With HSE06 on r²SCAN geometries, we obtain for 4H-SiC (P63mc) doped with phosphorus to 1.3×10²¹ cm⁻³ (2.78% of the silicon sites) (ordered array of neutral impurities on quasi-cubic (k) sites, 4 nearest-neighbor C, pure host's r2SCAN lattice, local symmetry 3m, spin-orbit coupling neglected) (remark: not checked against measurements; another form is close in energy, and other methods may prefer it) a number of conduction electrons per impurity atom of 1.
Calculations on InP (space group F-43m) doped with 7.3×10²⁰ cm⁻³ S occupying 3.7% of the P sublattice (periodic doping, neutral charge state, lattice vectors held at pristine r2SCAN+rVV10 values, SOC off) with HSE06 on r²SCAN geometries (remark: not checked against measurements) yield a number of conduction electrons per impurity atom of 1 and a theoretical undoped host band gap of 1.401 eV.
Calculations on Y-doped InGaZnO4 (R3m, 25% of Zn sites substituted, 3.1×10²¹ cm⁻³) (non-SOC calculation, crystal with distinct Ga and Zn layers, ordered array of charge-neutral dopants, undoped lattice constants from r2SCAN) with TASK on r²SCAN geometries (remark: not checked against measurements) yield a number of conduction electrons per impurity atom of 1.
Calculations on InGaZnO4 (R3m) with Hf on 6.25% of the Zn sites (7.7×10²⁰ cm⁻³) (crystal with Ga and Zn in separate layers, periodic array of neutral dopants, at the undoped r2SCAN lattice, no spin-orbit coupling) with LAK on r²SCAN geometries (remark: not checked against measurements) yield a number of conduction electrons per impurity atom of 2.
Calculations on As-doped Si3Ge (P-4m2, 2.08% of Si sites substituted, 7.5×10²⁰ cm⁻³) (ordered alloy, periodic array of neutral dopants, site beside 2 Si and 2 Ge, at the undoped r2SCAN lattice, site symmetry mm2, no spin-orbit coupling) with TASK on r²SCAN geometries (remark: not checked against measurements; another form is close in energy, and other methods may prefer it) yield a number of conduction electrons per impurity atom of 1.
Calculations on Hf-doped InGaZnO4 (R3m, 11.1% of Ga sites substituted, 1.4×10²¹ cm⁻³) (non-SOC calculation, crystal with distinct Ga and Zn layers, ordered array of charge-neutral dopants, undoped lattice constants from r2SCAN) with LAK on r²SCAN geometries (remark: not checked against measurements) yield a number of conduction electrons per impurity atom of 1.
Calculations on ZnO (space group P6_3mc) doped with 8.8×10²⁰ cm⁻³ of Nb replacing 2.08% of the Zn atoms (periodic array of neutral dopants, at the undoped r2SCAN lattice, site symmetry m, no spin-orbit coupling) with LAK on r²SCAN geometries (remark: not checked against measurements; another form is close in energy, and other methods may prefer it; one dopant per cell can't show mixed charge states) yield a number of conduction electrons per impurity atom of 2.
With LAK on r²SCAN geometries, we obtain for InAs (space group F-43m) doped with 5.6×10²⁰ cm⁻³ Se occupying 3.12% of the As sublattice (periodic doping, neutral charge state, lattice vectors held at pristine r2SCAN+rVV10 values, SOC off) (remark: not checked against measurements) a number of conduction electrons per impurity atom of 1.
With r2SCAN meta-GGA, we obtain for InP (F-43m) with Te on 6.25% of the P sites (1.2×10²¹ cm⁻³) (periodic array of neutral dopants, at the undoped r2SCAN+rVV10 lattice, no spin-orbit coupling) (remark: not checked against measurements) a number of conduction electrons per impurity atom of 1.
Calculations on β-Ga2O3 (C2/m) with Cl on 2.78% of the O sites (1.6×10²¹ cm⁻³) (periodic array of neutral dopants, site beside 3 Ga (1 of them tetrahedral), at the undoped r2SCAN lattice, site symmetry m, no spin-orbit coupling) with LAK on r²SCAN geometries (remark: not checked against measurements) yield a number of conduction electrons per impurity atom of 1.
With r2SCAN meta-GGA, we obtain for GaAs (space group F-43m) doped with 8.1×10²⁰ cm⁻³ Te occupying 3.7% of the As sublattice (neutral dopants arranged periodically, fixed undoped r2SCAN cell, without spin-orbit interaction) (remark: not checked against measurements) a number of conduction electrons per impurity atom of 1.
Calculations on InGaZnO4 (R3m) with Si on 11.1% of the Ga sites (1.4×10²¹ cm⁻³) (crystal with Ga and Zn in separate layers, periodic array of neutral dopants, at the undoped r2SCAN lattice, no spin-orbit coupling) with HSE06 on r²SCAN geometries (remark: not checked against measurements) yield a number of conduction electrons per impurity atom of 1 and a theoretical undoped host band gap of 2.995 eV.